Simulation summary

Ga$_{12}$Zn$_6$Au$_{11}$Ag (#157) | HSE12 | density of states N(E) averaged over approximately E$_F$ ± 0.4 eV 0.298 states/eV per atom
A15 Nb3Pt (Pm-3n), Hf substituting for Nb, 1 in 24 | MS-PBEl | density of states N(E) averaged over approximately E$_F$ ± 0.4 eV 1.034 states/eV per atom
BaLa2Mn2O7 (I4/mmm), neutral Mn vacancy, 24-atom cell | HSE06 | density of states N(E) averaged over approximately E$_F$ ± 0.4 eV 0.200 states/eV per atom | spin polarization around the Fermi energy 36.79 % | total spin moment per cell 9 Bohr magnetons | maximum atom-resolved spin moment 2.723 Bohr magnetons
Ta2NbIn2S6 (C2) | optB88-vdW | density of states N(E) averaged over approximately E$_F$ ± 0.4 eV 0.271 states/eV per atom
MoWGeSi$_3$ (#99), tin substitutional on silicon (next to 4 Ge, 1 Mo, 1 Si and 4 W), 1 in 12 | r²SCAN+rVV10 | density of states N(E) averaged over approximately E$_F$ ± 0.4 eV 0.132 states/eV per atom
Al (Fm-3m) | MN15-L | density of states N(E) averaged over approximately E$_F$ ± 0.4 eV 0.345 states/eV per atom
Co4PdSe8 (I-4m2) | optB86b-vdW | density of states N(E) averaged over approximately E$_F$ ± 0.4 eV 0.580 states/eV per atom
Ga$_{13}$Mg$_3$ (#38), neutral vacancy on the gallium sublattice (site 1 of 7), 32-atom cell | PBEsol | density of states N(E) averaged over approximately E$_F$ ± 0.4 eV 0.400 states/eV per atom
Ti5Te4 (I4/m), Sb substituting for Ti (12-fold site), 1 in 15 | SG4 | density of states N(E) averaged over approximately E$_F$ ± 0.4 eV 0.755 states/eV per atom
PbO2 (Pnma), H substituting for O (4-fold site), 1 in 16 | r2SCAN | density of states N(E) averaged over approximately E$_F$ ± 0.4 eV 0.075 states/eV per atom
CoCr$_8$ (#139), neutral vacancy on the chromium sublattice (next to 2 Co and 6 Cr), 27-atom cell | PBEsol | density of states N(E) averaged over approximately E$_F$ ± 0.4 eV 1.068 states/eV per atom | spin polarization around the Fermi energy 6.87 % | total spin moment per cell 3.921 Bohr magnetons | maximum atom-resolved spin moment 1.205 Bohr magnetons
Al$_5$Ir (#140) | r2SCAN | density of states N(E) averaged over approximately E$_F$ ± 0.4 eV 0.270 states/eV per atom
Ag$_2$PdMg$_4$ (#166), neutral magnesium-on-palladium antisite, 28-atom cell | HISS | density of states N(E) averaged over approximately E$_F$ ± 0.4 eV 0.270 states/eV per atom
AlZnY$_2$ (#225) | HSE06 | density of states N(E) averaged over approximately E$_F$ ± 0.4 eV 0.473 states/eV per atom
L12 AlPt$_3$, gold substitutional on platinum, 1 in 24 | r2SCAN | density of states N(E) averaged over approximately E$_F$ ± 0.4 eV 0.567 states/eV per atom
HfTi3Mn2 (P4/mmm) | PBEsol | density of states N(E) averaged over approximately E$_F$ ± 0.4 eV 1.239 states/eV per atom
TaZrHf$_2$S$_8$ (#8), nitrogen substitutional on sulfur (site 6 of 8), 1 in 16 | rVV10 | density of states N(E) averaged over approximately E$_F$ ± 0.4 eV 0.220 states/eV per atom
MnPdNi4 (P-1) | HSE06 | density of states N(E) averaged over approximately E$_F$ ± 0.4 eV 0.258 states/eV per atom | spin polarization around the Fermi energy -24.24 % | maximum atom-resolved spin moment 3.989 Bohr magnetons
ZnNi$_2$IrSc$_4$ (#166) | r2SCAN | density of states N(E) averaged over approximately E$_F$ ± 0.4 eV 0.596 states/eV per atom
Al$_7$NiRu$_6$ (#148), mercury substitutional on aluminum (next to 2 Ni and 6 Ru), 1 in 14 | PBEsol | density of states N(E) averaged over approximately E$_F$ ± 0.4 eV 0.689 states/eV per atom
Pd$_2$Ru$_2$SbAs (#115) | LDA | density of states N(E) averaged over approximately E$_F$ ± 0.4 eV 0.578 states/eV per atom
In$_7$Cu$_3$ (#229) | PBEsol | density of states N(E) averaged over approximately E$_F$ ± 0.4 eV 0.393 states/eV per atom
NbRb$_2$Cl$_6$ (#225), neutral vacancy on the niobium sublattice, 36-atom cell | r²SCAN+SOC | density of states N(E) averaged over approximately E$_F$ ± 0.4 eV 0.530 states/eV per atom
Zr$_6$BI$_{12}$ (#148), lead substitutional on zirconium, 1 in 12 | LDA (remark: doubtful: the average over energy may be far from the value at the Fermi level itself, and can even change the other way) | density of states N(E) averaged over approximately E$_F$ ± 0.4 eV 0.150 states/eV per atom
A15 V3Au (Pm-3n), Fe substituting for Au, 1 in 8 | PBEsol | density of states N(E) averaged over approximately E$_F$ ± 0.4 eV 1.329 states/eV per atom
Ga$_4$Zn$_2$Rh$_8$MgLi (#139) | PBEsol | density of states N(E) averaged over approximately E$_F$ ± 0.4 eV 0.419 states/eV per atom | excess enthalpy over a mechanical mixture of P4/mmm MgRh$_4$ZnGa$_2$ and P4/mmm LiRh$_4$ZnGa$_2$ -1.015 meV per atom
MoWTa$_2$Se$_8$ (#1), neutral vacancy on the tantalum sublattice (site 1 of 2), 24-atom cell | LDA | density of states N(E) averaged over approximately E$_F$ ± 0.4 eV 0.424 states/eV per atom
D019 Ir$_3$Mo | SOGGA | density of states N(E) averaged over approximately E$_F$ ± 0.4 eV 0.625 states/eV per atom
La2Pt4SnSi3 (P-4m2), neutral La-on-Pt antisite (site 1 of 3), 30-atom cell | OFR2 | density of states N(E) averaged over approximately E$_F$ ± 0.4 eV 0.464 states/eV per atom
In$_2$Pt$_3$ (#194), palladium substitutional on platinum, 1 in 24 | AM05 (remark: doubtful) | density of states N(E) averaged over approximately E$_F$ ± 0.4 eV 0.227 states/eV per atom
Cu7In6 (R-3m) | HSEsol | density of states N(E) averaged over approximately E$_F$ ± 0.4 eV 0.250 states/eV per atom
Pt$_3$IrSb$_8$ (#148) | vdW-DF2 (remark: doubtful) | density of states N(E) averaged over approximately E$_F$ ± 0.4 eV 0.408 states/eV per atom